Within DFT (PBEsol), cubic CaSrSn2Se6 (space group Fm-3m) is found to have a computed band gap of 0.0 eV. cubic RhPtCuAl (space group F-43m) was studied in DFT (PBEsol), where its density of states within about 0.2 eV of the Fermi level equals 0.689 states/eV per atom and its mean Fermi velocity equals 3.998 10⁵ m/s.